Simulation summary

With vdW-DF3-opt2, we obtain for ordered HfZr0.75Ti0.25O (space group Cm, no. 8) (remark: doubtful: it includes the strain energy of another functional's geometry) an energy relative to the composition-weighted average of HfTiO and HfZrO in their P2/m forms of 10.30 meV atom⁻¹.